crystal, case, method, remark, kinematic threshold energy E_th of incident H ions for any lasting lattice damage [eV], kinematic threshold energy E_th of incident He ions for any lasting lattice damage [eV], kinematic threshold energy E_th of incident B ions for any lasting lattice damage [eV], kinematic threshold energy E_th of incident F ions for any lasting lattice damage [eV], kinematic threshold energy E_th of incident Ar ions for any lasting lattice damage [eV], kinematic threshold energy E_th of incident As ions for any lasting lattice damage [eV]
WSe₂, "knocked-on selenium atom, 2H polytype, bonded to 3 W, 150-atom cell at 0 K, at r2SCAN+rVV10's lattice, kicked about 3° off the line of one of its bonds, towards that neighbour, 3° from pointing at a bonded neighbour, 46° from the c axis, on a line that passes 0.1 Å from the W atom 2.5 Å ahead", r2SCAN molecular dynamics, not checked against measurements; from the kinematics of one head-on collision with a free atom, 687, 186, 80.7, 54.7, 38.3, 34.2
Sb₂Te₃, "knocked-on tellurium atom, tetradymite structure, bonded to 6 Sb, 140-atom cell at 0 K, at r2SCAN+rVV10's lattice, kicked along [-0.35 1 -0.65 0.03], 36° from pointing at a bonded neighbour, on a line that passes 0.9 Å from the Te atom 4.2 Å ahead", r2SCAN molecular dynamics, not checked against measurements; from the kinematics of one head-on collision with a free atom, 334, 88.2, 36.1, 23.0, 14.3, 11.2